Computed values

crystal	symmetry	case	functional	remark	result
Cl-loss channel forming Mn(CO)3⁻ in DEA to gaseous MnCl(CO)3	-	-	CCSD(T)//ωB97X-D3(BJ)	not checked against measurements; some of this molecule's thresholds have a large triples correction; a ground state's spin is unsure	E$_{th}$ (thermochemical, 0 K) 3.24 eV
rutile SnO$_2$	P4$_2$/mnm, No. 136	substitutional mercury impurity at the tin site, charge -1, spin 1/2, about C2h symmetry, nucleus: Sn with 6 O at 1.97 to 2.08 Å, 3.22 Å from the atom with the most spin, mean of 2 alike	r²SCAN on HSE06 geometries	the isotropic part lacks core polarization	isotropic component of the tin-119 hyperfine tensor 67.6 MHz; anisotropic ¹¹⁹Sn hyperfine coupling constant b (A∥ = a + 2b) -0.73 MHz
lone F adatom on free-standing phosphorene-like (puckered) monolayer SnSe	-	-	dielectric-dependent range-separated hybrid r²SCAN	such values missed their lab check	(+1/−1) transition level above the valence band 0.75 eV; (+1/−1) transition level below the conduction band 1.44 eV; (+1/-1) transition level referenced to vacuum -4.33 eV
a single Pt adatom on Cu(111) under 1.5% of biaxial tension	-	-	transition-state theory on RPBE with r²SCAN+rVV10's prefactor	not checked against measurements; only a scale, as the barrier is under 3 kT	site-to-site jump frequency per path along the easiest direction at 25 °C 3e+11 s⁻¹; site-to-site jump frequency per path along the easiest direction at 100 °C 4.4e+11 s⁻¹; site-to-site jump frequency per path along the easiest direction at 250 °C 6.7e+11 s⁻¹; site-to-site jump frequency per path along the easiest direction at 400 °C 8.5e+11 s⁻¹
TaN(100) (cubic, clean, distorted)	-	N atom (bonded to 2 C and Sn; N-C 1.43 to 1.44 Å, N-Sn 2.13 Å) of intact adsorbed Sn(NMe2)4, surface coverage 0.65 nm⁻²	r²SCAN+rVV10	the thin slab distorts; the surface is metastable, as it has a lower form; at best metastable, as a reacted form is lower	vertical distance above the highest heavy atom of the adsorbate-free surface 3.0 Å
amorphous indium gallium zinc oxide with an atomic ratio of In:Ga:Zn = 1:3:6	-	O atom (bonded to 4 Zn; 2.77 Å from the defect) at an O vacancy with one H 2.9 Å away (charge -1; as H on metal; the missing O was bonded to 1 Ga and 3 Zn; the metals nearest to the vacant site are Zn at 1.7 Å, Ga at 1.7 Å, Zn at 1.7 Å, Zn at 2.6 Å and Zn at 2.9 Å)	HSE06 on r²SCAN geometries	such values missed their lab check; a learned potential made the glass; metals trap two of the electrons, and in HSE06 such forms are almost never as stable as charge +1	nuclear quadrupole coupling constant C_Q of ¹⁷O -2.68 MHz
MoP	P-6m2	Sn migration by the interstitial mechanism	PBEsol on r²SCAN geometries	not checked against measurements	migration barrier within the (001) plane 3.24 eV; 3D migration barrier 3.36 eV; dissolution energy of Sn at the rate-limiting saddle point (reference: bulk tin) 10.73 eV; E$_{int}$ − E$_{min}$, with E$_{int}$ for the true interstitial and E$_{min}$ for the lowest-energy form, on a host site 3.08 eV; interstitial migration energy E$_m$ along a path that never takes a substitutional site 0.28 eV
monoclinic ZrO$_2$	P2$_1$/c, No. 14	pair made of a substitutional germanium impurity at the zirconium site and a substitutional gallium impurity at the zirconium site, charge 0, spin 1/2, about C1 symmetry, nucleus: Ge with 6 O at 1.87 to 2.00 Å, part of the defect, 1.88 Å from the atom with the most spin	HSE06 hybrid DFT	a lower, rearranged state exists; the isotropic part lacks core polarization	isotropic hyperfine coupling A$_{iso}$ of the ⁷³Ge nucleus 11.2 MHz; b(⁷³Ge) (hyperfine tensor with A∥ = a + 2b) 0.27 MHz
amorphous In-Zn mixed oxide with a molar In-to-Zn ratio of 1:3	-	O atom (neighbours Zn at 1.91 Å (which has 4 O), Zn at 1.93 Å (4 O), Zn at 1.96 Å (3 O), Zn at 2.01 Å (4 O); 5.97 Å from the defect) at an O vacancy holding one H (charge 0; as H on metal; the missing O was bonded to 4 Zn; nearest metals Zn at 1.9 Å, Zn at 2.1 Å, Zn at 2.1 Å, Zn at 2.7 Å and Zn at 3.3 Å)	HSE06 on r²SCAN geometries	a learned potential made the glass; the structure isn't a minimum in HSE06; it may ionize in a larger cell; this form is never the stable one in HSE06	s-orbital spin population in the atom's PAW sphere 0.004 electrons; p contribution to the atom's net spin in its projector augmented-wave (PAW) sphere 0.030 electrons
adsorbate-free Ir(111)	-	band of the symmetric C-H stretch of CH2 bonded to C and Ir (one mode per cell) at the reacting site after the step ZnEt* → Zn* + Et* (earlier: ZnEt2 dissociates at its bond to Et), slab model with a cell area of 1.0 nm²	DFT (PBEsol)	such values missed their lab check in r2SCAN+rVV10; the product may have lower forms	ω$_{harm}$ 2934 cm⁻¹
amorphous indium gallium zinc oxide with an atomic ratio of In:Ga:Zn = 3:1:1	-	In atom (bonded to 6 O at 2.09 to 2.27 Å), pristine, quenched model 5	HSE06 on r²SCAN geometries	such values missed their lab check, which had only other elements; a learned potential made the glass	¹¹⁵In C_Q -224 MHz
Ni(PF$_3$)$_3$(ads) on NiAl(100) with Al termination	-	-	RPBE//rev-vdW-DF2	the same calculation in rev-vdW-DF2 missed its lab check; some starts fell apart, so it may be short-lived	formation energy referenced to solid Ni and gas-phase HF, PH$_3$ and H$_2$ -4.65 eV